Simulation summary

Q: What does B3LYP give for rhombohedral Bi2Te3 (R-3m) (remark: it relaxed far from the starting structure)?
A: The lattice constant a is 4.496 Å and the lattice constant c is 44.020 Å.
When it is measured, a = 4.38, c = 30.45 Å (tetradymite, 298 K).